Calculations on BaSnPbO$_{3}$ (Cc, monoclinic) with BEEF-vdW yield an average electron effective mass of 0.86 mₑ.
Calculations on GaAl$_{3}$PAs$_{3}$ (R3m, rhombohedral) with SevenNet-l3i5 (machine-learned potential) yield an enthalpy of formation of -0.49 eV atom⁻¹.